Simulation summary

formula, case, method, remark, result
a-SiO2 (4.1 OH/nm²), "acetone adsorbed, supercell area 1.45 nm², p_gas = 10 Pa", transition-state theory on r2SCAN+rVV10, not checked against measurements; one patch of a glass that a learned potential made; the slab has a lower form, "log10 θ_mol,eq (fractional, non-reactive) at 250 °C -2.8"
Co in place of one Ir atom 4.6 Å below the stepped Ir(211) surface, -, BEEF-vdW on rescaled rev-vdW-DF2 geometries, the same calculation in rev-vdW-DF2 missed its lab check on pure metals, substitutional formation energy referenced to ferromagnetic solid Co and to solid Ir 0.16 eV
brookite (TiO2)_16 cell with 1 O missing and 2 Er occupying Ti positions, "lowest-energy config. found, stress σ = 0", DFT-LDA, the same calculation in r2SCAN+rVV10 missed its lab check; the rutile cell can't hold a distortion that may lower it; these methods wrongly put other TiO2 phases below rutile; the brookite cell's phonons weren't tested, total energy referenced to the rutile polymorph -30.8 meV per formula unit
diamond cubic silicon, "Al_Si–Zn_Si pair, charge 0, spin 1/2, about Cs symmetry, nucleus: Si with 3 Si at 2.34 to 2.37 Å and 1 Al at 2.41 Å, 4.52 Å from the atom with the most spin, mean of 2 alike", HSE, the cell is far too small for this state; the isotropic part lacks core polarization, smallest-magnitude principal value of the ²⁹Si hyperfine tensor -0.52 MHz; ²⁹Si A-tensor principal component of second-largest magnitude -0.54 MHz; silicon-29 hyperfine interaction along the principal axis of strongest coupling -11.0 MHz
bare Ru(0001), "reaction [C3H8N]* + HfCp(NMe2)3 → NMe2* + [C3H8N]Hf(C5H5)(NMe2)2* (HfCp(NMe2)3 = (cyclopentadienyl)tris(dimethylamido)hafnium) at a full inhibitor layer of trimethylamine (bound by NMe3 → C3H8N* + ½ H2; 3.2 per nm²), less one molecule per cell,, 1.57 nm² cell", r2SCAN+rVV10, not checked against measurements; an unconfirmed saddle, E_TS − E(separated reactants) 0.83 eV; activation barrier from the adsorbed state 1.90 eV
gas-phase reaction SiH(CH3)3 + HI → SiI(CH3)3 + H2, -, r2SCAN-D4//ωB97X-D3(BJ), -, reaction enthalpy ΔH_r (298 K) -90.6 kJ/mol
a-InGaZnO (In:Ga:Zn = 2:1:2), "O atom (neighbours Zn at 1.91 Å (which has 4 O), Zn at 2.08 Å (4 O), In at 2.09 Å (5 O), In at 2.22 Å (5 O)), pristine, quenched model 3, 1 eV broadening, energies calibrated against the measured ZnO peak", LAK with a full core hole on r2SCAN geometries, such values missed their lab check; a learned potential made the glass, oxygen K-edge photoabsorption onset (defined by σ reaching 0.25 Mb) 531.75 eV; spectral centroid E_c of the oxygen K-edge absorption in the range 528 to 548 eV 538.71 eV; O K-edge XANES peak energy (peak 1 of 3) 534.2 eV; O K-edge absorption peak energy (2nd of 3 peaks) 537.5 eV; O K-edge XANES peak position (peak 3 of 3) 542.6 eV
a-InGaZnO4 at a low density of 4.75 g/cm³, "Zn atom (bonded to 4 O; 3.12 Å from the defect) at an O vacancy (charge +2; the missing O was bonded to 1 In and 3 Zn; nearest metals In at 2.0 Å, Zn at 2.0 Å, Zn at 2.3 Å, Zn at 3.1 Å and Zn at 3.2 Å)", LAK on r2SCAN geometries, such values missed their lab check; a learned potential made the glass, ⁶⁷Zn quadrupole coupling C_Q (eQV_zz/h) 8.0 MHz
V_O in a-In-Ga-Zn-O (In:Ga:Zn = 3:1:1), "averaged over 4 O sites, each coordinated by 3 In", HSE, "a learned potential made the glass; probably too shallow; leaves out levels buried in the valence band; some of its traps are shallow in r2SCAN, and may ionise in a larger cell", "filled Kohn-Sham defect level relative to the conduction band minimum, charge 0 -1.22 eV"
Cl⁻ + GeH3⁺ ion-pair channel of gas-phase GeH3Cl under electron impact, -, PBE0-D3(BJ)//ωB97X-D3(BJ), not checked against measurements, "E_th (thermochemical, 0 K) 8.56 eV"
the gas-phase dissociative ionization e⁻ + Hf(NMe2)2 → Hf(NMe2)⁺ + NMe2 + 2 e⁻, -, r2SCAN-D4//ωB97X-D3(BJ), not checked against measurements, "E_th (thermochemical, 0 K) 9.57 eV"
fcc Rh Σ5 (210)[001] symmetric tilt grain boundary with Mn segregant, "substitutional solute on the Rh site, 6.19 atoms nm⁻²", r2SCAN + Landauer transport, this method missed its lab check on pure metals' clean boundaries; what a magnetic solute adds depends strongly on the functional; may not be converged, RA of the spin-up channel alone 1.02 fΩ m²; spin-resolved specific resistance (spin down) 1.19 fΩ m²
PCl3 on bare CoSi2(111) terminated by a Si-Co-Si trilayer, "not dissociated, surface concentration 0.91E14 cm-2", r2SCAN+rVV10, "not checked against measurements; at best metastable, as a reacted form is lower in r2SCAN+rVV10", "energy of adsorption, negative when adsorption is favorable -1.71 eV"
gas-phase dissociative ionization e⁻ + Ta(OEt)5 → Ta(OEt)4 + OEt⁺ (rearranged) + 2 e⁻, -, B2GP-PLYP-D3(BJ)//ωB97X-D3(BJ), not checked against measurements, "E_th (thermochemical, 0 K) 10.92 eV"
amorphous InZnO_x (In/Zn = 1/3), "O atom (bonded to 4 Zn; 3.43 Å from the defect) at an O vacancy holding one H (charge +1; as H on metal; the missing O was bonded to 1 In and 3 Zn; nearest metals Zn at 1.9 Å, In at 2.1 Å, Zn at 2.3 Å, Zn at 2.8 Å and Zn at 3.2 Å)", HSE06 on r2SCAN geometries, such values missed their lab check; a learned potential made the glass, C_Q(¹⁷O) -1.82 MHz
bare Cu2O(111), "ordered monolayer of the thiol C6H5F9S (R-SH → RS* + H*, R = 1H,1H,2H,2H-perfluorohexyl, H* on a surface anion), 3.23 molecules per nm², 1 per cell", BEEF-vdW on rev-vdW-DF2 geometries, not checked against measurements; a non-stoichiometric surface may be more stable; includes a rearrangement of the surface, SAM formation energy per molecule vs the unfunctionalized surface and gas-phase precursor (negative if exothermic) -1.99 eV
a 3-atom Pt cluster on bare TaC(100), lowest heaped or upright form, r2SCAN+rVV10, -, "shortest Pt-Pt distance in the cluster 2.49 Å; shortest bond length to surface C 1.98 Å; net Bader charge of the cluster -1.15 e; cluster net spin magnetic moment from Hirshfeld analysis 0.0 μ_B; adhesion energy of the cluster to the support, without cluster relaxation energy (positive = attractive) 9.08 eV"
tetragonal polymorph of ZrO2 (P42/nmc), "on a (011) polar-phase template at -3% epitaxial strain, each phase in its own minimum-energy orientation", DFT-LDA, not checked against measurements, mean high-frequency relative permittivity 5.58
"one Na atom on free-standing pristine monolayer h-BN, at 4% biaxial tension", where it lands, r2SCAN+rVV10, -, Na Bader charge 0.11 e; m_Hirshfeld(Na) 0.83 μ_B; N↑ − N↓ 1 μ_B; nearest-neighbor Na–N distance 3.58 Å; nearest-neighbor Na–B distance 3.87 Å
gaseous MnI(CO)5⁺, "doublet, cation of: pentacarbonyliodomanganese", ωB97X-D3(BJ), -, R_Mn–I 2.519 Å; center-to-ligand d_min(Mn–C) 1.941 Å; maximum Mn–C distance (central atom to ligand) 1.949 Å; minimum C-Mn-C angle 87 deg; largest carbon–manganese–carbon bond angle 175 deg; smallest C–Mn–I valence angle 87 deg
the aqueous cleavage of the Si-N bond of Si(NHSiH3)2(OH)-NHSiH3 (a cluster model of silicon nitride) by water (helped by NH3), "3 further explicit waters, etchant at 1 mol/L, an alternative to the lowest path found, associative path", PBE0-D3(BJ)/SMD//B3LYP-D4, this method missed its lab check; ωB97M-V's Si-N barriers are far below those from measured etch rates, "ΔG‡(25 °C, largest rise from reactants or any earlier minimum) 67.2 kJ/mol"
isolated neutral Se–Pt atom pair, "lowest electronic state found, classical scattering, repulsive part of the potential, Se projectile on a stationary Pt target, lab-frame energy", scalar-relativistic r2SCAN, not checked against measurements, S_n at 140 eV 273 eV Å²; S_n at 421 eV 547 eV Å²; S_n at 1405 eV 1040 eV Å²; S_n at 4214 eV 1730 eV Å²
zincblende SiGe, "v_Si defect, an ordered alloy, charge +1, spin 1/2, about C3v symmetry, nucleus: Si with 4 Ge at 2.40 to 2.41 Å, 6.11 Å from the atom with the most spin, mean of 3 alike", DD-PBE0 on HSE06 geometries, sensitive to the k-mesh, net unpaired spin inside the atomic Voronoi polyhedron 0.018 electrons
gaseous IrMe(CO)3, name: tricarbonyl(methyl)iridium, ωB97M-V//ωB97X-D3(BJ), -, change in cation energy upon geometry optimization from the neutral structure -0.20 eV; energy of the optimised anion relative to the vertically formed anion -0.14 eV
aqueous equilibrium [Sb(OH)3] + HSO4⁻ + H2O + H⁺ ⇌ [Sb(SO4)(OH)(H2O)3], "ligand, in any protonation state: sulfate", r2SCAN-D4/SMD//B3LYP-D4 with 12 explicit outer waters, "not checked against measurements, and ωB97M-V/SMD's mean absolute error on binding constants is 1.8 log units", common logarithm of the reaction equilibrium constant at 25 °C -1.6
a-InGaZnO (In:Ga:Zn = 3:1:2), "O atom (bonded to 3 In and 1 Zn; 3.06 Å from the defect) at an O vacancy holding one H (charge -1; as H on metal; the missing O was bonded to 2 In and 1 Ga; nearest metals In at 2.0 Å, In at 2.3 Å, Ga at 2.4 Å, Ga at 3.0 Å and Zn at 3.5 Å)", r²SCAN, "such values missed their lab check; a learned potential made the glass; metals trap two of the electrons, and in HSE06 such forms are almost never as stable as charge +1", C_Q(¹⁷O) -2.45 MHz; asymmetry parameter of the nuclear quadrupole interaction 0.44
amorphous InGaO_x (In/Ga = 3/1), "O atom (bonded to 4 In; 2.76 Å from the defect) at an O vacancy (charge +2; the missing O was bonded to 3 In; nearest metals In at 2.2 Å, In at 2.3 Å, In at 2.3 Å, In at 3.6 Å and In at 3.6 Å)", LAK on r2SCAN geometries, such values missed their lab check; a learned potential made the glass, C_Q(¹⁷O) 3.54 MHz
"(010)-oriented β-Ga2O3 with a hydroxylated surface (5.8 bridging and 5.8 terminal OH per nm²), treated with HCl to an adsorbed density of 4.4 nm⁻²", "removal of one surface atom as GaCl3(g), A = 1.37 nm² per surface cell", HSE06//r2SCAN+rVV10, not checked against measurements; an upper bound, "energy cost of removal at the easiest site found, with any ligands abstracted from the surface 2.37 eV"
boron-doped wurtzite Al0.75Sc0.25N (8.33% of cation sites), "(0001)-oriented film at -3% epitaxial strain, biaxial, one Al32Sc12B4N48 special quasirandom structure, uniform switching through the hexagonal layered (h-BN-type) phase", r2SCAN+rVV10, -, cell volume per cation at the saddle point 20.00 Å3; saddle-point c/a ratio 1.536; calculated VBM–CBM gap (at the transition state) 2.6 eV
gas-phase reaction HfCp2Cl2 + cyclo[NHSiH2NHSiH2] → Hf(NHSiH2NHSiH2(cyclo[CHCHCHCHCH]))CpCl2, second reactant: a molecular model of a silazane ring of two Si; surface modeled: silicon nitride, ωB97X-D3(BJ), a structure keeps a stray imaginary mode, activation entropy at 298 K and 1 bar relative to the separated reactants on the singlet surface -196.1 J/(mol K); ΔE_ZPE (singlet TS minus separated reactants) 5.1 kJ/mol
Σ5 (310)[001] symmetric tilt grain boundary in bcc Ta, -, RPBE, the same calculation in r2SCAN missed its lab check; may depend on the cell's size, grain boundary energy 1.316 J m-2
beta-ZrF4 (100), "reaction Zr(OCH3)2* + F* + CH3OH(g) → Zr(OCH3)3* + HF(g) at a top Zr atom (originally bonded to 6 F), A = 1.54 nm² per surface cell", RPBE//r2SCAN+rVV10, not checked against measurements; a state may be metastable, ligand uptake energy (negative = exothermic) 0.95 eV